First-principles data

H3PO4-induced Si–O scission of Si(NH2)(OH)2-OSiH3 (SiON cluster model) in water, 3 added explicit waters, c(etchant) = 1 mol/L, along the associative path by ωB97M-V/C-PCM//B3LYP-D4 (remark: this method missed its lab check; probably overstates the barrier, as another protonated group would leave first) -> Gibbs free energy of activation ΔG‡ at 25 °C for the greatest climb from the reactants or any previously reached minimum 70.5 kJ mol⁻¹, log10 of the pseudo-first-order Eyring rate constant per bond in s⁻¹ at 25 °C and 1 mol/L etchant 0.4
Hf3Ir5B2 (P4/mbm), cell and coordinates from the r²SCAN meta-GGA by r2SCAN + Boltzmann transport with a constant relaxation time (remark: this method missed its lab check on Hall coefficients for a constant mean free path; a component's sign depends on the scattering that is assumed; so anisotropic that a polycrystal's value can lie far from the mean; numerically unsure, as it hardly conducts in one direction) -> normal Hall coefficient at 295 K (low field along a, negative for n-type conduction) 1.77 ×10⁻¹⁰ m³/C, R_H (ordinary, B → 0, B ∥ c, T = 295 K, negative if electron-like) -73.4 ×10⁻¹⁰ m³/C, ordinary R_H at 295 K (low-field limit, directional average, negative if electron-like) -23.3 ×10⁻¹⁰ m³/C
surface-hydroxylated (0001) α-Al2O3 (areal density of bridging OH = 15.3 nm⁻²), surface O atom (bonded to Al, and to Mo of the adsorbate; 0.6 Å above the adsorbate-free surface's top heavy atom) beside the adsorbed product of the step O-H* + MoF6 → O-MoF5* + HF, at a coverage of 0.73/nm² by HSE06 ΔSCF on r2SCAN+rVV10 geometries (remark: its lab check passed, but had no case like this; the product may have lower forms; less sure, as electrons probably drifted into a level that the hole pulls down) -> O 1s XPS peak position on a binding-energy scale zeroed at the adsorbate-free surface's vacuum level and calibrated with one measured line 536.15 eV, XPS chemical shift of O 1s from the substrate component 1.99 eV
low-cristobalite SiO2 (101) facet terminated by single silanols at 4.9/nm², C atom (in a molecule with no bond to the surface; bonded to N and 2 C; C-N 1.36 Å, C-C 1.40 to 1.41 Å) of intact adsorbed benzotriazole, at a coverage of 0.61/nm² by r2SCAN ΔSCF on r2SCAN+rVV10 geometries (remark: its lab check passed, but had no case like this) -> C 1s XPS peak position on a binding-energy scale zeroed at the adsorbate-free surface's vacuum level and calibrated with one measured line 291.77 eV
InGaZnO4 (P2/m), pair made of Sn replacing Ga and a missing O atom, ordered cations, at the O site with nearest neighbours 2 Ga + 2 Zn (d_avg = 1.99 Å), spin moment 1 μB in the +2 charge state and 0 μB in the +1 charge state by HISS (remark: one charge is never the lowest (negative U); the pair isn't bound at some charges) -> mass-weighted lattice relaxation ΔQ between the +2 and +1 charge states 4.10 amu^½ Å, largest atom displacement on changing charge state, +2/+1 0.25 Å
Au (Fm-3m), sheared along [1-10] on (110), cell otherwise free to relax by r²SCAN (remark: not checked against measurements; so low a stress is rough, and there may be a later peak) -> engineering shear strain γ_m corresponding to the stress maximum 14 %
CO overlayer on Ru(10-15), surface cell area 1.35 nm² by optB88-vdW//rev-vdW-DF2 (remark: the surface itself rearranges; a forced packing, past saturation) -> mean adsorption energy per adsorbate at 18.5 per nm² (negative values mean binding) -1.07 eV
clean silicon (001) 2×1 surface with SB steps of the rebonded type, reaction NH3(g) → NH2* + H* (dissociative adsorption) at two neighbouring rebonded atoms at a step's foot (bare Si and bare Si), 4.73 nm² surface cell by rev-vdW-DF2//r2SCAN+rVV10 (remark: not checked against measurements; other bonds change too; the steps were kept buckled, though a level form with spins is lower in some methods) -> adsorption energy prior to reaction, negative for binding -1.50 eV, reaction energy from separated reactants to product -2.26 eV
m-HfO2, pair made of a H interstitial defect and a H interstitial defect, N↑ − N↓ equivalent to 1 μB at q = -1 and 0 μB at q = -2, higher-lying local minimum at q = -2 by HSE06 (remark: one charge is never the lowest (negative U); the pair isn't bound at some charges; one vibration describes it poorly; such values missed their lab check) -> Huang–Rhys factor on the q = -1 potential energy surface, starting from the q = -2 structure 22, effective vibrational energy ħΩ of the charge -1 state along the -1/-2 configuration coordinate 119 meV, Huang–Rhys factor on the q = -2 potential energy surface, starting from the q = -1 structure 51, effective vibrational energy ħΩ of the charge -2 state along the -1/-2 configuration coordinate 40 meV
reaction MoCp(CO)2(NO)* → Mo(CO)2(NO)* + (Cp)* on Mo(321) precovered with 1.8 (Cp) per nm², surface cell area 1.67 nm² by harmonic transition-state theory on optB88-vdW//rev-vdW-DF2 (remark: the same calculation in rev-vdW-DF2 missed its lab check on clean surfaces' barriers; the barrier may be far too high, as the path may not begin at the reactant's lowest pose; may be too fast, as any rise to the separated fragments isn't counted) -> log10 of the reactive sticking probability at 300 °C, assuming no blocking by the layer 0.0
reaction TaNF* + H* → TaN* + HF* on N-terminated ε-TaN(10-11) by rev-vdW-DF2 (remark: this method missed its lab check; a reactant or product has no intact minimum) -> activation barrier from reactants adsorbed at infinite separation 3.75 eV
oxygen vacancy in amorphous Ga–Zn–O (Ga:Zn = 1:2), averaged over O sites coordinated by 3 Ga by r²SCAN (remark: a learned potential made the glass; not checked against measurements) -> energy relative to the average O site, charge +2 0.15 eV